First-principles data

## gallium monophosphide (space group F-43m), non-dissociated screw dislocation, Burgers vector 1/2⟨110⟩, line along ⟨110⟩, lowest core structure found, dipole array with cores 19 Å apart
HSE06 on r2SCAN geometries results
remark: this method missed its lab check
highest filled level above the bulk valence band (with a bulk gap of 2.23 eV): 0.16 eV

## gallium monoarsenide (space group F-43m), non-dissociated screw dislocation, Burgers vector 1/2⟨110⟩, line along ⟨110⟩, core structure: glide set, reconstructed with a double period, dipole array with cores 20 Å apart
r²SCAN results
remark: the same calculation in HSE06 missed its lab check
highest filled level above the bulk valence band (with a bulk gap of 0.96 eV): 0.14 eV
lowest empty level above the bulk valence band (with a bulk gap of 0.96 eV): 0.79 eV